Calculated properties

Task: estimate the WC result for a SnSi₂CGe₂(100) slab (Imm2) (3.8 Å thick) (remark: doubtful: it includes the strain energy of another functional's geometry).
Answer: surface energy 0.92 J/m²

Q: What does r2SCAN meta-GGA give for the (110) surface of CuTe (Fm-3m) (3.8 Å film) (remark: doubtful: it includes the strain energy of another functional's geometry)?
A: The surface energy is 0.51 J/m².

Q: What does PET-OMAD-S (machine-learned potential) give for a CsKS(110) slab (F4̄3m) (10.9 Å thick)?
A: The surface energy is 0.19 J/m².

Q: What does PBEsol+D3(BJ) give for a Ga₂AlNAs₂(100) slab (I4̄m2) (5.7 Å thick) (remark: doubtful: it includes the strain energy of another functional's geometry)?
A: The surface energy is 1.07 J/m².